| compound | symmetry | case | method | remark | result |
|---|---|---|---|---|---|
| YAG (Al5Y3O12) | - | Hf-for-Y substitution | DD-RSH-CAM | a lower state may be missing; this method missed its lab check on levels | PL band width W(300 K) for hole capture by the 0 state 0.71 eV |
| monoclinic Ga2O3 | - | Rh-for-Ga substitution, Wyckoff position 4i, 6-fold coordinated by O, average bond length 2.00 Å | DFT-HSE06 | - | luminescence band width at 300 K for capture of an electron by the defect with charge +1 0.63 eV |
| rutile TiO2 | P4_2/mnm | interstitial B atom | DFT-HSE06 | a lower state may be missing; this method missed its lab check on levels | PL band width W(300 K) for hole capture by the +2 state 0.70 eV |
| 1T-HfS2 | - | Ge-for-Hf substitution | DFT-HSE06 | a charge may not be stable | PL band width W(300 K) for hole capture by the -1 state 0.37 eV |
| 4H-SiC | - | Ir-for-Si substitution, at the 2b Wyckoff position with 4 C nearest neighbours, average distance 1.89 Å | DD-RSH-CAM | - | PL band width W(300 K) for hole capture by the 0 state 0.39 eV |
| zinc-blende ZnSe | F-43m | interstitial Ti atom | DD-RSH-CAM | a lower state may be missing; this method missed its lab check on levels | PL band width W(300 K) for hole capture by the +1 state 0.29 eV |
| cubic ZnTe | F-43m | Ni-for-Zn substitution | DFT-HSE06 | this method missed its lab check on levels | luminescence band width at 300 K for capture of an electron by the defect with charge 0 0.23 eV |
| α-AlF3 | - | interstitial Mo atom | DD-RSH-CAM | a lower state may be missing; this method missed its lab check on levels | luminescence band width at 300 K for capture of an electron by the defect with charge +3 0.89 eV |
| bixbyite In2O3 | Ia-3 | N on O's site | DD-RSH-CAM | this method missed its lab check on levels | PL band width W(300 K) for hole capture by the -1 state 0.61 eV |
| beta-Si3N4 | - | Br-for-N substitution, Wyckoff 2c, CN = 3 (Si), d_avg = 1.73 Å | DFT-HSE06 | - | PL band width W(300 K) for hole capture by the 0 state 0.72 eV |
| tetragonal rutile SnO2 | - | interstitial Cl atom | DD-RSH-CAM | a lower state may be missing; a charge may not be stable; this method missed its lab check on levels | PL band width W(300 K) for hole capture by the -1 state 0.78 eV |
| tetragonal perovskite TiPbO3 | - | Ru-for-Pb substitution | DD-RSH-CAM | - | luminescence band width at 300 K for capture of an electron by the defect with charge +1 0.69 eV |
| orthorhombic ordered Hf0.5Zr0.5O2 | Cmmm | Ge-for-Zr substitution | DFT-HSE06 | a charge may not be stable | luminescence band width at 300 K for capture of an electron by the defect with charge +1 0.75 eV |
| c-BP | - | Ru-for-B substitution | DD-RSH-CAM | - | PL band width W(300 K) for hole capture by the 0 state 0.34 eV |
| 2H-AlN | - | Li-for-Al substitution | DFT-HSE06 | - | luminescence band width at 300 K for capture of an electron by the defect with charge -1 0.60 eV |
| ferroelectric TaLiO3 | R3c | F-for-O substitution | DD-RSH-CAM | this method missed its lab check on levels | PL band width W(300 K) for hole capture by the 0 state 0.76 eV |
| BN | F-43m | interstitial C | DD-RSH-CAM | a lower state may be missing; this method missed its lab check on levels | luminescence band width at 300 K for capture of an electron by the defect with charge +1 0.72 eV |
| CuAu-ordered Ga0.5Al0.5As | - | Cr-for-Al substitution, alloy with an ordered atomic arrangement | DD-RSH-CAM | this method missed its lab check on levels | luminescence band width at 300 K for capture of an electron by the defect with charge 0 0.24 eV |
| cubic TiSrO3 | Pm-3m | Cu-for-Ti substitution | DD-RSH-CAM | this method missed its lab check on levels | luminescence band width at 300 K for capture of an electron by the defect with charge -1 0.83 eV |
| fluorite CaF2 | - | interstitial W atom | DD-RSH-CAM | a lower state may be missing; this method missed its lab check on levels | luminescence band width at 300 K for capture of an electron by the defect with charge +4 0.85 eV |
| monoclinic B4C | Cm | interstitial Cr atom | DD-RSH-CAM | a lower state may be missing; this method missed its lab check on levels | luminescence band width at 300 K for capture of an electron by the defect with charge +2 0.31 eV |
| rhombohedral GaInZnO4 | R3m | W-for-In substitution | DD-RSH-CAM | - | PL band width W(300 K) for hole capture by the +2 state 0.71 eV |
| 2H-WSe2 | P6_3/mmc | B-for-W substitution | DFT-HSE06 | not checked against measurements | luminescence band width at 300 K for capture of an electron by the defect with charge 0 0.18 eV |
| Si2ON2 | Cmc21 | K on Si's site | DFT-HSE06 | - | PL band width W(300 K) for hole capture by the -3 state 0.68 eV |
| zinc-blende AlP | - | interstitial Cr atom | DD-RSH-CAM | a lower state may be missing; this method missed its lab check on levels | luminescence band width at 300 K for capture of an electron by the defect with charge +2 0.29 eV |
| rhombohedral TiBaO3 | - | In-for-Ba substitution | DFT-HSE06 | a charge may not be stable; this method missed its lab check on levels | PL band width W(300 K) for hole capture by the 0 state 0.64 eV |
| monoclinic ordered In0.125Al0.875N | Cm | Be-for-Al substitution, ordered-alloy cell, site 4b, N coordination number 4, mean interatomic distance to these N atoms 1.89 Å | DFT-HSE06 | not checked against measurements | luminescence band width at 300 K for capture of an electron by the defect with charge 0 0.69 eV |
| baddeleyite-type HfO2 | - | interstitial Mn atom | DFT-HSE06 | a lower state may be missing; this method missed its lab check on levels | luminescence band width at 300 K for capture of an electron by the defect with charge +3 0.67 eV |
| cubic Dy2O3 | Ia-3 | Zr-for-Dy substitution, lattice site of multiplicity 8 and Wyckoff letter a, bonded to 6 O, bond lengths averaging 2.28 Å | DD-RSH-CAM | a lower state may be missing; this method missed its lab check on levels | PL band width W(300 K) for hole capture by the 0 state 0.70 eV |
| monoclinic ZrO2 | P21/c | C on O's site, on the 4e site with 3 Zr + 1 O neighbours at a mean 2.21 Å | DFT-HSE06 | - | luminescence band width at 300 K for capture of an electron by the defect with charge +4 0.76 eV |
| hafnon (HfSiO4) | - | La-for-Si substitution | DFT-HSE06 | a charge may not be stable; not checked against measurements | luminescence band width at 300 K for capture of an electron by the defect with charge 0 0.89 eV |
| zinc-blende AlAs | - | interstitial Ru atom | DD-RSH-CAM | a lower state may be missing; this method missed its lab check on levels | luminescence band width at 300 K for capture of an electron by the defect with charge +1 0.28 eV |